Calculated properties

- thortveitite-type manganese(II) pyroarsenate: r2SCAN+U heat of formation -1.75 eV per atom
- Si2BP (Pca21): r²SCAN heat of formation -0.05 eV per atom
- BiNi2InO6 (R3): r2SCAN+rVV10 heat of formation -1.33 eV per atom
- Sc₃IrO (Cmcm): r²SCAN heat of formation -1.78 eV per atom
- Pb7GaTi8O24 (P4mm): r²SCAN heat of formation -2.52 eV per atom
- TeSO4 (Cc): r2SCAN+rVV10 heat of formation -1.12 eV per atom
- La5Zn2O2 (Ima2): r2SCAN+rVV10 heat of formation -1.47 eV per atom
- Ca7Ag16CuSe16 (Cm): HSEsol heat of formation -0.87 eV per atom
- Sr2Rh3P3 (Immm): r²SCAN heat of formation -1.01 eV per atom
- Co₆Ga₁₉ (C2/m): r²SCAN heat of formation -0.12 eV per atom
- SrRh2B2 (Fddd): r²SCAN heat of formation -0.65 eV per atom
- Hf₃C₂N (P3̄m1): r²SCAN heat of formation -1.44 eV per atom
- Sr₄Ca₁₁ZnO₁₆ (I4/mmm): r2SCAN0 heat of formation -2.97 eV per atom
- Ti5AgSn3 (P63/mcm): r2SCAN+rVV10 heat of formation -0.36 eV per atom
- Sr₁₆V₁₂O₃₉ (P1̄): r2SCAN+U heat of formation -2.96 eV per atom
- Zr₂CoP (P2₁/m): GGA-PBEsol heat of formation -1.03 eV per atom